Computed values

Crystal	Space group	Case	Functional	Isotropic surface stress f (tensile positive) [N/m]
(010) orthorhombic ScTeSe surface	Cmcm, no. 63	terminated by Te over ScSe	r2SCAN+rVV10	1.5
Sr3Al2P4	C2/c	(110) surface, ending in Sr over P	DFT-r2SCAN	0.5
(001) tetragonal MgTiZn2 surface	P4/mmm, no. 123	terminated by a half-occupied layer of MgTi over 2 Zn	DFT-r2SCAN	1.3
(10-11) trigonal Li9Al4Sn5 surface	P-3m1, no. 164	terminated by a half-occupied layer of Li over Sn	DFT-r2SCAN	1.4
(10-10) hexagonal BaVSe3 surface	-	terminated by BaSe over 2 Se	DFT-r2SCAN	0.8
VO2	Pbca	(001) surface, ending in O over O and V	DFT-r2SCAN	-0.1
TlEuMo2O8	P4/nnc	(201) surface, ending in O (out of Mo2O2) over O, half a plane of Mo2O2, O, O, TlEu, O, O, O, Mo2O (out of Mo2O2) and O	DFT-r2SCAN	0.9
NdMn2Si2	I4/mmm	(103) surface, ending in Mn over Si	DFT-r2SCAN	0.6
(110) orthorhombic HfZr5N3 surface	Cmmm, no. 65	terminated by a half-occupied layer of N over Hf	DFT-r2SCAN	2.4
(101) tetragonal PtCuIn4 surface	P4/mmm, no. 123	terminated by 2 In over PtCu	DFT-r2SCAN	0.4
(10-11) hexagonal Be surface	P63/mmc, no. 194	terminated by Be over Be	DFT-r2SCAN	2.2
(110) cubic Ru2AlSn surface	Fm-3m, no. 225	terminated by Ru2AlSn over Ru2AlSn	DFT-r2SCAN	3.4
(001) orthorhombic NbV2B4 surface	Immm, no. 71	terminated by V over B	DFT-r2SCAN	2.0
SrTiVO5	C2/c	(100) surface, ending in O over O and SrTiVO	DFT-r2SCAN	1.9
RhB	P63/mmc	(0001) surface, ending in half a plane of B over Rh	DFT-r2SCAN	4.4
(103) tetragonal Ba3Ru2O7 surface	I4/mmm, no. 139	terminated by a half-occupied layer of O over Ba	DFT-r2SCAN	0.9
(100) rock salt CaSe surface	Fm-3m, no. 225	terminated by CaSe over CaSe	r2SCAN+rVV10	1.0
(001) orthorhombic NpSi surface	Cmcm, no. 63	terminated by Si over 2 Np	DFT-r2SCAN	1.1
(001) monoclinic BiMoO4F surface	C2/m, no. 12	terminated by Bi over O2F	DFT-r2SCAN	0.2
(001) orthorhombic BaAu2SiSe4 surface	I222, no. 23	terminated by Au over 2 Se	r2SCAN+rVV10	1.0
(0001) hexagonal Pr5Sn3 surface	P63/mcm, no. 193	terminated by a half-occupied layer of Pr over Pr3Sn3	DFT-r2SCAN	-0.4
Ag2GeTe2S	Cmc21	(110) surface, ending in GeTeS over Ag	r2SCAN+rVV10	0.1
α-BaZn2As2	Pnma	(100) surface, ending in half a plane of Ba over As, Zn, Zn, As, As, Zn, Zn, As, 2 Ba and As	DFT-r2SCAN	0.1
AgIn3P2Te2	P-4m2	(001) surface, ending in half a plane of Ag over Te	r2SCAN+rVV10	-0.2
(001) tetragonal LaTe2 surface	P4/nmm, no. 129	terminated by Te over La	r2SCAN+rVV10	1.7
(100) orthorhombic BaCaSi surface	Pnma, no. 62	terminated by Ba over Ca	DFT-r2SCAN	1.0
(101) tetragonal ZnIn2SnSb4 surface	I-42m, no. 121	terminated by a half-occupied layer of Zn over Sb	r2SCAN+rVV10	0.2
(001) tetragonal Sc2FeZnC surface	P4/mmm, no. 123	terminated by a half-occupied layer of FeZn over Sc2C	DFT-r2SCAN	0.3
PtSi	P4/nmm	(110) surface, ending in PtSi over PtSi	DFT-r2SCAN	4.0
(001) monoclinic BaRh2Si9 surface	C2/c, no. 15	terminated by Si over 2 Si	DFT-r2SCAN	0.4
(11-20) rhombohedral Ag6CoF12 surface	R-3, no. 148	terminated by Ag over F	DFT-r2SCAN	0.4
(010) monoclinic Sr2LaPtO6 surface	P21/c, no. 14	terminated by O over O and Sr	DFT-r2SCAN	0.0